First-principles data

Task: estimate the HSE06 result for YAl3N4 (Cm).
Answer: calculated electronic band gap 3.71 eV

Task: estimate the r2SCAN+rVV10 result for Y6PdTe2 (Pnma).
Answer: enthalpy of formation -0.93 eV per atom

Task: estimate the r2SCAN+rVV10 result for Na2LiAlP2 (Cmce).
Answer: enthalpy of formation -0.78 eV per atom

Q: What does RPBE give for the (10-1) Sc2CoAgSn2 surface (P21/m) (slab: large)?
A: The DFT-RPBE adsorption energy E_ads of O is -2.255 eV, the energy of adsorption of OOH (GGA-RPBE) is 1.76 eV and the ΔE_O* − ΔE_OOH* from RPBE is -4.02 eV.

Task: estimate the HSE06 result for Hg2ZnS3 (Cmc21).
Answer: calculated smallest direct gap 1.29 eV and calculated band gap with SOC 1.28 eV

Task: estimate the r²SCAN result for the (312) Ni4CuZn3 surface (I4/mmm) (without spin polarization).
Answer: γ_surf 2.03 J/m2

Q: What does r2SCAN+rVV10 give for V_O⁰ in In2TeO6 (P321)?
A: The net magnetic moment of the vacancy supercell relative to the pristine supercell is 0.00 μB.

Q: What does r2SCAN+rVV10 give for the (20-1) BaGa2As2 surface (P21/c)?
A: The γ_surf is 0.75 J/m2.